Calculated properties

formula	system	method	remark	result
the reaction Mo((CH3)3CN)2(N(CH3)2)2* → Mo((CH3)3CN)2(N(CH3)2)* + N(CH3)2* on Mo(321) precovered with 7.8 H per nm²	1.67 nm² cell	r2SCAN+rVV10//rev-vdW-DF2	the same calculation in rev-vdW-DF2 missed its lab check on clean surfaces' barriers; the barrier may be far too high, as the path may not begin at the reactant's lowest pose; the saddle has no imaginary mode on a rigid slab	activation barrier from the adsorbed reactant 0.35 eV; energy of the transition state relative to the gas-phase reactant -4.39 eV; energy of the transition state less that on the clean surface, both relative to the gas 0.79 eV
surface reaction cyclo[C(CH2CH3)CH2CH2CH2CH2](ads) → cyclo[C(CH2CH3)CH2CH2CH2CH](ads) + H(ads) on RuAl(110) with mixed Al/Ru termination	-	RPBE//rev-vdW-DF2	-	activation barrier from the adsorbed reactant 0.03 eV
decomposition of surface-bound Rh(cyclo-CH2CH2CHCHCH2CHCHCH) to adsorbed Rh and adsorbed cyclo-CH2CH2CHCHCH2CHCHCH on rhodium (100)	-	RPBE//rev-vdW-DF2	DFT didn't follow the whole path	activation barrier from the adsorbed reactant 1.27 eV
HCHO* → HCO* + H* on Cp-precovered Ir(111) (1.9 Cp/nm²)	in-plane cell area 1.61 nm²	RPBE//rev-vdW-DF2	the layer has a lower arrangement that the search missed; the saddle is mainly another motion than the bond's breaking	activation barrier from the adsorbed reactant 0.06 eV; reverse activation barrier from the separately adsorbed products 0.70 eV
O2* dissociation to 2 O* on Ru(10-15) + 1.2 dmpd/nm²	1.69 nm² cell, dmpd: 2,4-dimethylpentadienyl	optB88-vdW//rev-vdW-DF2	the same calculation in rev-vdW-DF2 missed its lab check on clean surfaces' barriers; an adsorbed state may be short-lived; it may split as it lands	activation barrier from the adsorbed reactant 0.01 eV